Calculated properties

Q: What does r2SCAN give for monoclinic Ca$_2$AgAu$_3$Si$_2$S$_8$ [#3]?
A: The hole effective mass (harmonic mean over directions) is 0.521 m₀ and the 50th-percentile optical transition energy is 6.035 eV.

Task: estimate the SCAN result for tetragonal titanium orthosilicate [#109].
Answer: hole effective mass (harmonic mean over directions) 1.543 m₀

Q: What does BLYP give for CsAu2P [Cmcm]?
A: The hole effective mass (harmonic mean over directions) is 0.607 m₀.

Q: What does AM05 give for cubic Li$_3$BiO$_4$ [#217] (remark: doubtful)?
A: The hole effective mass (harmonic mean over directions) is 2.354 m₀.

Task: estimate the BEEF-vdW result for a 2D slab of orthorhombic InSbTe$_3$ [#62] (4L).
Answer: hole effective mass (harmonic mean over directions) 0.395 m₀

Q: What does HLE16 give for orthorhombic Cs$_2$TlAs [#38]?
A: The hole effective mass (harmonic mean over directions) is 2.786 m₀.

Task: estimate the r2SCAN+rVV10 result for orthorhombic GaBN$_2$ [#38] (remark: doubtful).
Answer: hole effective mass (harmonic mean over directions) 1.762 m₀

Q: What does rVV10 give for a 2D slab of monoclinic SnWMoS$_6$ [#8] (2L) (remark: doubtful)?
A: The hole effective mass (harmonic mean over directions) is 0.886 m₀.

Q: What does r2SCAN+D3(BJ) give for monoclinic Te$_4$O$_4$SeS$_3$ [#8]?
A: The hole effective mass (harmonic mean over directions) is 0.674 m₀ and the TeOSe–TeOS mixing energy (P21/m endmembers as reference) is 1.059 meV atom⁻¹.

Q: What does r2SCAN-L give for Rb2AlGaSe3S [P1]?
A: The hole effective mass (harmonic mean over directions) is 1.537 m₀ and the Rb$_2$Al$_2$Se$_3$S–Rb$_2$Ga$_2$Se$_3$S mixing energy (P1 endmembers as reference) is 2.040 meV atom⁻¹.

Q: What does WC give for monoclinic BeZn$_2$Hg$_2$Te$_5$ [#6]?
A: The hole effective mass (harmonic mean over directions) is 0.085 m₀.

Task: estimate the rVV10 result for rhombohedral CdAt$_2$ [#166].
Answer: hole effective mass (harmonic mean over directions) 1.442 m₀, G$_{VRH}$ 8.28 GPa, E$_{Hill}$ 21.90 GPa, single-crystal elastic constant C11 38.81 GPa and single-crystal elastic constant C12 16.75 GPa

Task: estimate the r2SCAN result for K2MnI2Cl4 [I4/mmm] (remark: doubtful: the gap is so narrow that the bands may be inverted).
Answer: hole effective mass (harmonic mean over directions) 1.275 m₀

Q: What does mBEEF give for monoclinic BaScAuTe$_3$ [#11]?
A: The hole effective mass (harmonic mean over directions) is 0.362 m₀.

Q: What does r2SCAN+rVV10 give for GaGeSe [R-3m]?
A: The hole effective mass (harmonic mean over directions) is 0.200 m₀.

Task: estimate the PBEsol result for monoclinic CsVCl$_6$ [#12] (remark: doubtful).
Answer: hole effective mass (harmonic mean over directions) 2.125 m₀

Task: estimate the HSEsol result for monoclinic Zn$_2$Ga$_2$N$_2$SO [#6].
Answer: hole effective mass (harmonic mean over directions) 0.482 m₀

Task: estimate the r2SCAN+rVV10 result for V2MnBr6 [C2/m] (remark: not the ground state; doubtful).
Answer: hole effective mass (harmonic mean over directions) 5.952 m₀

Q: What does HSE06 give for tetragonal Rb$_2$SnBr$_2$Cl$_4$ [#139] (remark: doubtful)?
A: The hole effective mass (harmonic mean over directions) is 1.444 m₀.

Q: What does PBEsol give for tetragonal Cs$_2$TeI$_4$ [#139]?
A: The hole effective mass (harmonic mean over directions) is 3.461 m₀, the G$_{VRH}$ is 4.69 GPa, the E$_{Hill}$ is 11.68 GPa, the single-crystal elastic constant C11 is 14.66 GPa and the single-crystal elastic constant C12 is 4.31 GPa.

Q: What does PBEsol give for trigonal Li$_2$BaSrSb$_2$ [#164]?
A: The hole effective mass (harmonic mean over directions) is 0.169 m₀, the G$_{VRH}$ is 26.42 GPa, the E$_{Hill}$ is 63.00 GPa, the single-crystal elastic constant C11 is 78.29 GPa and the single-crystal elastic constant C12 is 13.62 GPa.

Q: What does r2SCAN give for BiSbIn2O6 [R3]?
A: The hole effective mass (harmonic mean over directions) is 2.609 m₀ and the BiInO$_3$–SbInO$_3$ mixing energy (R3c endmembers as reference) is 15.62 meV atom⁻¹.

Task: estimate the TASK result for cubic tribarium silicate [#215] (remark: doubtful).
Answer: hole effective mass (harmonic mean over directions) 1.066 m₀

Q: What does rVV10 give for monoclinic ScBr$_2$I [#12]?
A: The hole effective mass (harmonic mean over directions) is 0.665 m₀, the G$_{VRH}$ is 8.10 GPa, the E$_{Hill}$ is 21.11 GPa and the polycrystalline Poisson's ratio ν (Hill average) is 0.304.